* Rb2NiCl5 [I4mm]: HISS max. atomic spin moment ms 1.051 μB
* PtS2 [Fd-3m], (001) surface, 5.0 Å film: HLE17 E_vac − EF 7.02 eV
* Ag4 Ga3 [Fmm2, #42]: r2SCAN meta-GGA (remark: doubtful: the k-mesh, or the interpolation on it, may be too coarse) lattice parameter along the a axis 3.972 Å, unit cell dimension b 4.135 Å
* AgCu2AsSe3S [Cm]: LC-ωPBE (remark: doubtful: it includes the strain energy of another functional's geometry) mixing enthalpy with respect to I-42m AgCu2AsS4 and I-42m AgCu2AsSe4 3.002 meV per atom
* Ti3Si [Pm-3n], Hf substituting for Ti, 1 in 24: PET-OMAD-S (machine-learned potential) substitutional energy 0.42 eV
* Ga2 La1 Pt1(1 0 0) surface [Cmcm, #63], film thickness 8.7 Å: r2SCAN meta-GGA E_vac − EF 3.58 eV
* Ga3Al2N2As3 [R3m]: HSE06 hybrid DFT computed bandgap 0.00 eV
* Ag3 Na1 S3 Se1 Zr1 [R3m, #160]: GAM bulk modulus B 23 GPa
* Hg1 S2 Te1 Zn2(1 0 0) surface [Imm2, #44], film thickness 6.0 Å: DFT (PBEsol) computed lowest direct bandgap 1.567 eV
* Al1 Au2, (110) slab, ~10 Å thick, outermost Au replaced by Ag: DFT (PBEsol) electronic density of states near the Fermi level (within about 0.2 eV) 0.274 states/eV per atom
* Hf1 N4 Ti2 Zr1 [P4mm, #99], niobium-for-titanium substitution (site 2 of 2), 1 in every 8 substituted: DFT (PBEsol) electronic density of states near the Fermi level (within about 0.4 eV) 0.384 states/eV per atom
* Pd6Bi5AsSb2 [P1], middle pair: DFT (PBEsol) electronic density of states near the Fermi level (within about 0.4 eV) 0.463 states/eV per atom
* Te4 Tl4 Zr1 [C2/m, #12], antimony-for-tellurium substitution (next to 4 Tl and 2 Zr), 1 in every 12 substituted: HSE06 hybrid DFT computed largest eigenvalue gap in the neighborhood of the Fermi level 0.438 eV, computed energy of the lowest unoccupied state relative to the highest occupied state 0.000 eV
* MgMn2Rh3 [P4/mmm], Cd substituting for Mg, 1 in 4: r2SCAN meta-GGA electronic density of states near the Fermi level (within about 0.4 eV) 0.808 states/eV per atom, spin polarisation in the vicinity of the Fermi level 53.54 %, max. atomic spin moment ms 3.827 μB
* Au1 Bi6 Pd1 [R-3, #148], neutral bismuth antisite on the gold site, 32-atom supercell, elemental reference states: r2SCAN meta-GGA (remark: doubtful) formation energy 0.73 eV
* Pt3 Rh2(1 0 1) surface [I4/mmm, #139], film thickness 8.1 Å: DFT (PBEsol) electronic density of states near the Fermi level (within about 0.2 eV) 1.869 states/eV per atom
* Sr2Ag [C2/m], K substituting for Sr (3-fold site), 1 in 24: vdW-DF electronic density of states near the Fermi level (within about 0.4 eV) 0.697 states/eV per atom
* Hf3 In1 N2 [P63/mmc, #194], cadmium-for-indium substitution, 1 in every 6 substituted: r2SCAN meta-GGA electronic density of states near the Fermi level (within about 0.4 eV) 0.438 states/eV per atom
* V4 W1 Zr1 [F-43m, #216], neutral zirconium antisite on the tungsten site, 24-atom supercell: DFT (PBEsol) electronic density of states near the Fermi level (within about 0.4 eV) 1.306 states/eV per atom
* Ba1 P2 Pd2 Sr1(11-20) surface [P-3m1, #164], film thickness 8.3 Å: r2SCAN+SOC electronic density of states near the Fermi level (within about 0.2 eV) 0.679 states/eV per atom
* ruthenium (Ru) [R-3m, #166], (0001)-oriented surface, film thickness 10.7 Å: optB86b-vdW surface energy 2.95 J/m^2
* Ga2 Ir2 La1 [P4/nmm, #129]: PET-OMAD-S (machine-learned potential) (remark: without LO-TO splitting) highest phonon wavenumber at q = 0 (without LO–TO splitting) 234 1/cm
* F1 H3 K4 [Pm-3m, #221], chlorine-for-fluorine substitution, 1 in every 4 substituted: RS-DDH computed largest eigenvalue gap in the neighborhood of the Fermi level 6.136 eV, computed energy of the lowest unoccupied state relative to the highest occupied state 6.136 eV
* Au1 Ge3 Sr2 [Fmmm, #69], neutral vacancy on the strontium sublattice (next to 4 Au and 8 Ge), 24-atom supercell, elemental reference states: r2SCAN meta-GGA formation energy 3.37 eV
* Mg1 Mo1 Zr2 [P4/mmm, #123]: PET-MAD-S 1.6 (machine-learned potential) elastic tensor component C44 35.10 GPa, Poisson's ratio (Hill) 0.318, longitudinal sound speed in the polycrystalline material 4.272 km s⁻¹, polycrystalline shear wave velocity 2.208 km s⁻¹, elastic Debye temperature θD 266.4 K
* rhombohedral lanthanum aluminate [R-3c, #167], tantalum-for-lanthanum substitution, 1 in every 8 substituted: DFT-LDA (remark: doubtful: it includes the strain energy of another functional's geometry) substitutional energy 7.67 eV
* Ir1 Rh3(1 0 0) surface [I4/mmm, #139], film thickness 9.5 Å: DFT (PBEsol) surface energy 2.98 J/m^2
* Au3 Pt2 Y3 [P31m, #157]: DFT (PBEsol) electronic density of states near the Fermi level (within about 0.4 eV) 0.563 states/eV per atom
* Ge1 Rh1 Zr4(1 0 0) surface [I422, #97], film thickness 13.1 Å: r2SCAN meta-GGA nearest-neighbor distance averaged over all atoms 2.730 Å, geometric slab thickness excluding atomic radii 11.48 Å, shortest interatomic distance 2.571 Å
* CsTlK2S2 [Pmn21]: SCAN (remark: doubtful: the cell and its end members may not have kept one structure) mixing enthalpy with respect to Pnma CsKS and Pnma TlKS 5.761 meV per atom
* Li1 O3 Ru1(11-20) surface [R3c, #161], film thickness 7.5 Å: MS-PBEl (remark: doubtful: it includes the strain energy of another functional's geometry) surface energy 0.92 J/m^2
* Ag1 Al6 Cu2 Ni1 [P3m1, #156], manganese-for-nickel substitution, 1 in every 4 substituted: DFT (PBEsol) substitutional energy 0.53 eV